Calculated properties

Within DFT (PBE), MoP (#187) ((0001) biaxial strain, ε = +1.2%) is found to have a density of electronic states g(E) within roughly 0.2 eV on either side of the Fermi level of 0.439 states/eV per atom, a Fermi-surface average of vF of 5.657 10⁵ m/s, an energy difference ΔE with respect to the unstrained lattice of 4.649 meV per atom and an average of the two in-plane principal stresses (tension taken as positive) of 4.306 GPa.
Within DFT (PBEsol), TaNbMo2 (#12) is found to have a density of electronic states g(E) within roughly 0.2 eV on either side of the Fermi level of 0.654 states/eV per atom, a Fermi-surface average of vF of 6.788 10⁵ m/s, a free-carrier plasma energy averaged over all directions of 8.004 eV and an orientationally averaged ρλ figure of merit of 6.658 10⁻¹⁶ Ω m².
Within DFT-LDA, AgAl (#166) is found to have a density of electronic states g(E) within roughly 0.2 eV on either side of the Fermi level of 0.291 states/eV per atom.
Within revPBE, CaCu5-type NdPt5 (+1% strain applied along the [0001] axis) is found to have a density of electronic states g(E) within roughly 0.2 eV on either side of the Fermi level of 3.405 states/eV per atom, a spin polarisation near the Fermi level of 78.91 % and a largest on-site spin moment of 3.220 Bohr magnetons.